DFT results

With DFT-r2SCAN, we obtain for 4H-SiC (P63mc) doped with 7.6×10²⁰ cm⁻³ Mn (1.56% of the Si sublattice) (charge-neutral periodic doping, quasicubic site bonded to 4 carbon atoms, cell fixed to the undoped r2SCAN lattice, dopant site symmetry 3m, no spin-orbit interaction) (remark: not checked against measurements; another form is close in energy, and other methods may prefer it) a calculated mean energy of the second-lowest majority-spin Mn d level in the gap (above the valence band edge) of 1.53 eV, a calculated bottom of the second-lowest majority-spin Mn d level in the gap (above the valence band edge) of 1.44 eV, a calculated top of the second-lowest majority-spin Mn d level in the gap (above the valence band edge) of 1.60 eV, a filling of the second-lowest majority-spin Mn d level in the gap of 0.0 % and a share on Mn of the second-lowest majority-spin Mn d level in the gap of 53 %.